Task: estimate the HISS result for Mg2HgZn5Te8 (space group P3m1).
Answer: theoretical Eg 1.86 eV

Task: estimate the PET-MAD-S 1.6+D3(BJ) (machine-learned potential) result for HgZn2SeTe2 (space group No. 44) (uniaxial strain ∥ [010]: +1%).
Answer: volume per atom 28.3 Å^3/atom

Task: estimate the PBEsol result for HfNi6Sn (space group No. 123).
Answer: E_f -0.38 eV atom⁻¹

Q: What does HSE06 give for NbRu2Mo5 (space group No. 139)?
A: The theoretical Eg is 0.00 eV.